Computed values

[mBEEF] BaMn2NP (Cmcm) (remark: not the ground state): density of states within about 0.2 eV of the Fermi energy = 0.727 states/eV per atom, near-EF spin polarization = 2.67 %
[LDA] Ti2CdCl4 (C2/m), on the lattice of Ti2CdBr4: density of states within about 0.2 eV of the Fermi energy = 0.405 states/eV per atom
[r2SCAN+SOC] Ta4W5 (I4/mmm): density of states within about 0.2 eV of the Fermi energy = 0.592 states/eV per atom
[OFR2] Al2Co3Mn (#123): density of states within about 0.2 eV of the Fermi energy = 0.539 states/eV per atom, near-EF spin polarization = 73.37 %, largest local magnetic moment (spin contribution) = 2.755 μB
[PBEsol] Cu2Se5Sr2Ti (#12): density of states within about 0.2 eV of the Fermi energy = 0.218 states/eV per atom
[r2SCAN+rVV10] Zr3Mo5 (Im-3m): density of states within about 0.2 eV of the Fermi energy = 1.234 states/eV per atom
[LAK] gamma′-AlPt3, +2% biaxial strain in the (111) plane, other dimensions held: density of states within about 0.2 eV of the Fermi energy = 0.728 states/eV per atom, average Fermi velocity = 3.808 10⁵ m/s, E_strained − E_unstrained = 16.49 meV per atom, mean biaxial stress (tension positive) = 8.301 GPa
[HSEsol] AgPdSb4 (#123): density of states within about 0.2 eV of the Fermi energy = 0.340 states/eV per atom
[WC] SrPdCuZn (R3m): density of states within about 0.2 eV of the Fermi energy = 0.413 states/eV per atom, average Fermi velocity = 6.540 10⁵ m/s
[LDA] AlMnNb6 (#200): density of states within about 0.2 eV of the Fermi energy = 0.700 states/eV per atom
[LDA] BiCuFe (#129): density of states within about 0.2 eV of the Fermi energy = 0.406 states/eV per atom, near-EF spin polarization = -8.92 %, largest local magnetic moment (spin contribution) = 2.471 μB
[PBEsol] CuGa2NiZn4 (#123) (remark: doubtful): density of states within about 0.2 eV of the Fermi energy = 0.303 states/eV per atom